First-principles data

α-cristobalite SiO2(101) with 4.9 single silanols per nm², band of the bend of OH bonded to Si (mixed with the motion of the slab's own bonds; one mode per cell) at the reacting site after the step O-SiMe3* + SiH2Cl2 → O-SiH2Cl* + SiMe3Cl (earlier: SiMe3(NMe2) binds at O-H and loses NMe2 as HNMe2), 1.6 nm² cell / rev-vdW-DF2 (remark: not checked against measurements; the product may have lower forms; less sure, as it couples to atoms that were held) / infrared intensity (per cell, field normal to the surface): 37 km/mol